First-principles data

clean (100)-oriented TiN surface, MoCl5 adsorbed on a full inhibitor layer of hexanethiol (bound by HexSH → C6H13S* + ½ H2; 5.6 per nm²), surface cell area 1.78 nm², p = 10 Pa
functional: transition-state theory on rev-vdW-DF2//r2SCAN+rVV10
remark: not checked against measurements; the adsorbed precursor is ionized, so this holds only at about one per cell; with estimated vibrations
log10 θeq of the intact molecule at 400 °C, neglecting reactions: -8.7

Ru (0001), bare, tetrakis(dimethylamido)hafnium adsorbed on a full inhibitor layer of N,N-dimethylaniline (bound by PhNMe2 → C8H10N* + ½ H2; 1.9 per nm²), less one molecule per cell,, surface cell area 1.57 nm², p = 10 Pa
functional: transition-state theory on r2SCAN+rVV10
remark: not checked against measurements; with estimated vibrations
log10 θeq of the intact molecule at 250 °C, neglecting reactions: 0.0

NH2/NH-terminated amorphous Si3N4 (4.3 NH2/nm², 4.3 NH/nm²), Mo(CO)6 adsorbed on a full inhibitor layer of acetic acid (bound by AcOH + NH2* → C2H3O2* + NH3; 4.3 per nm²), surface cell area 1.16 nm², p = 10 Pa
functional: transition-state theory on rev-vdW-DF2//r2SCAN+rVV10
remark: not checked against measurements; one patch of a glass that a learned potential made; the slab has a lower form; with estimated vibrations
log10 θeq of the intact molecule at 250 °C, neglecting reactions: -8.5

amorphous Al2O3 with 7.2 OH/nm², tetrakis(dimethylamido)hafnium adsorbed on a full inhibitor layer of acetylacetone (enol) (bound by Hacac + OH* → C5H7O2* + H2O; 3.6 per nm²), surface cell area 1.11 nm², p = 10 Pa
functional: transition-state theory on r2SCAN+rVV10
remark: not checked against measurements; one patch of a glass that a learned potential made; the slab has a lower form; with estimated vibrations
log10 θeq of the intact molecule at 250 °C, neglecting reactions: -12.3

amorphous WO3 with 4.1 OH/nm² (model of the native oxide on W), Hf(NO3)4 adsorbed, surface cell area 1.46 nm², p = 10 Pa
functional: transition-state theory on HSE06-D3(BJ)//r2SCAN+rVV10
remark: not checked against measurements; one patch of a glass that a learned potential made
log10 θeq of the intact molecule at 250 °C, neglecting reactions: -2.7

bare W(110), (cyclopentadienyl)trimethoxohafnium adsorbed on a full inhibitor layer of acetylacetone (enol) (bound by Hacac → C5H7O2* + ½ H2; 2.7 per nm²), less one molecule per cell,, 1.48 nm² cell, gas at 10 Pa
functional: transition-state theory on optB88-vdW//r2SCAN+rVV10
remark: not checked against measurements; with estimated vibrations
log10 θeq of the intact molecule at 250 °C, neglecting reactions: -0.9

methylated amorphous SiO2 (a model of SiOCH), with 2.8 Si-CH3 and 1.4 OH per nm², MoCl5 adsorbed on a full inhibitor layer of bis(dimethylamino)dimethylsilane (bound by SiMe2(NMe2)2 + H* → SiC4H12N* + C2H7N; 0.7 per nm²), 1.45 nm² cell, gas at 10 Pa
functional: transition-state theory on HSE06-D3(BJ)//r2SCAN+rVV10
remark: not checked against measurements; its electronic state is in doubt; one patch of a glass that a learned potential made; the adsorbed precursor is ionized, so this holds only at about one per cell; the slab may have a lower form; with estimated vibrations
log10 θeq of the intact molecule at 400 °C, neglecting reactions: -6.6

amorphous HfO2 with 6.7 OH/nm², HfI4 adsorbed on a full inhibitor layer of acetic acid (bound by AcOH + OH* → C2H3O2* + H2O; 6.7 per nm²), less one molecule per cell,, surface cell area 1.19 nm², p = 10 Pa
functional: transition-state theory on ωB97M-V//r2SCAN+rVV10
remark: not checked against measurements; one patch of a glass that a learned potential made; with estimated vibrations
log10 θeq of the intact molecule at 250 °C, neglecting reactions: 0.0

bare Cu(111), RuO4 adsorbed on a full inhibitor layer of (dimethylamino)dimethyl(octyl)silane (bound by SiMe2(nOct)(NMe2) → SiC12H28N* + ½ H2; 1.3 per nm²), 1.48 nm² cell, gas at 10 Pa
functional: transition-state theory on r2SCAN+rVV10
remark: not checked against measurements; with estimated vibrations
log10 θeq of the intact molecule at 250 °C, neglecting reactions: 0.0

amorphous TiO2 with 4.1 OH/nm², tetrakis(dimethylamido)hafnium adsorbed on a full inhibitor layer of (dimethylamino)trimethylsilane (bound by SiMe3(NMe2) + H* → SiC3H9* + C2H7N; 3.4 per nm²), less one molecule per cell,, surface cell area 1.46 nm², p = 10 Pa
functional: transition-state theory on r2SCAN+rVV10
remark: not checked against measurements; one patch of a glass that a learned potential made; with estimated vibrations
log10 θeq of the intact molecule at 250 °C, neglecting reactions: -6.9

amorphous MoO3 surface bearing 4.1 OH groups per square nanometer, a model of the native oxide on Mo metal, acetylacetone (enol) adsorbed, surface cell area 1.46 nm², p = 10 Pa
functional: transition-state theory on HSE06-D3(BJ)//r2SCAN+rVV10
remark: not checked against measurements; a structure isn't fully relaxed; one patch of a glass that a learned potential made
log10 θeq of the intact molecule at 250 °C, neglecting reactions: -9.0

native copper oxide modeled as Cu2O(100) with 5.6 bridging OH nm⁻², TiCl4 adsorbed, surface cell area 1.43 nm², p = 10 Pa
functional: transition-state theory on r2SCAN+rVV10
remark: not checked against measurements; includes a rearrangement of the surface
log10 θeq of the intact molecule at 250 °C, neglecting reactions: -0.6